Simulation summary

With DFT (r2SCAN), we obtain for Ag self-diffusion along the Σ11 (113)[1-10] symmetric tilt grain boundary in fcc Ag (remark: this method missed its lab check) a formation energy of an Ag vacancy, E_f^vac of 0.77 eV and a formation energy of the Ag self-interstitial atom (SIA) of 1.76 eV.

With CCSD(T)//ωB97X-D3(BJ), we obtain for the gas-phase dissociative electron attachment e⁻ + MnCl3 → MnCl2⁻ + Cl (remark: not checked against measurements) a thermodynamic threshold (T = 0 K) of 0.15 eV.